Computed values

[DFT-HSE06] Si on N's site with added H near the interface of Si3N4 on the polar faces of GaN, 3.9 Å into the GaN from interface 1, the Ga face, (0001), of GaN against Si3N4 (remark: one site in one model; includes a wider rearrangement of the stack; its depth differs with its charge; not checked against measurements): defect passivation energy with a reservoir of H2 molecules and a mid-gap Fermi level in GaN (negative for an exothermic reaction) = 0.79 eV
[DFT-HSE06] a Si vacancy with added H near the interface of pseudomorphic Si0.5Ge0.5 on Si(001), 3.4 Å into the Si from interface 1 (remark: one site in one model; not checked against measurements): defect passivation energy with a reservoir of H2 molecules and a mid-gap Fermi level in Si0.5Ge0.5 (negative for an exothermic reaction) = -0.72 eV
[HISS] substitutional Fe on an Ga site with added H near the amorphous SiO2/amorphous InGaZnO4 interface, 2.6 Å into the amorphous InGaZnO4 from interface 1 (remark: one site in one model; not checked against measurements): ΔE_pass relative to H2 molecules, EF at mid-gap of a-InGaZnO4 (negative = exothermic) = -2.07 eV
[DFT-r2SCAN] regular Si-Si bond with added 2 H near the interface of SiO2 on relaxed Si0.25Ge0.75(001), 0.7 Å into the Si0.25Ge0.75 from interface 2 (remark: one site in one model; not checked against measurements): defect passivation energy with a reservoir of H2 molecules and a mid-gap Fermi level in Si0.25Ge0.75 (negative for an exothermic reaction) = -0.12 eV